{"compound": "β-Si3N4(0001) functionalized with NH2 at 6.0/nm² and NH at 6.0/nm²", "system": "band of the antisymmetric N-C stretch of CH3 bonded to N (2 modes per cell) at the reacting site after the step N-H* + SiMe2(NMe2)2 → N-SiMe(NMe2)2* + CH4, A_cell = 1.5 nm²", "method": "DFT (PBEsol)", "remark": "such values missed their lab check in r2SCAN+rVV10; the product may have lower forms", "intensity-weighted mean harmonic frequency [cm-1]": 1194}
{"compound": "amorphous Ga-Zn oxide (Ga:Zn = 5:1)", "system": "defect-free", "method": "HSE06 ΔSCF on r2SCAN geometries", "remark": "such values missed their lab check; a learned potential made the glass", "Δ(mean ΔBE O 1s − Zn 2p) vs crystalline ZnO, highest among 8 quenched samples [eV]": 0.17, "1-sigma scatter of the change in the average XPS binding energy difference O 1s − Zn 2p (8 quenched samples) [eV]": 0.1}
{"compound": "the gas-phase reaction Hf(CH3O)3Cp + Si(OH)(CH3)(OSiH3)2 → Hf(OSi(CH3)(OSiH3)2)(CH3O)2Cp + CH3OH", "system": "second reactant: a molecular model of a silanol beside a methyl; surface modeled: a low-k organosilicate", "method": "transition-state theory with Eckart tunneling on ωB97M-V//ωB97X-D3(BJ)", "remark": "not checked against measurements; overstated, as the saddle lies below the reactants", "log10 per-collision reaction probability (HPL, 100 °C)": -2.5}
{"compound": "glassy TiSi2O6", "system": "one Cl2 molecule", "method": "rev-vdW-DF2 on r2SCAN+rVV10 geometries", "remark": "not checked against measurements; a learned potential made the glass; for the intact gas, which may also react with the glass; in some cells counted from a lower form of the glass", "binding energy at the deepest site in the host (free gas as zero, negative if bound, median across 5 cells) [eV]": -0.47}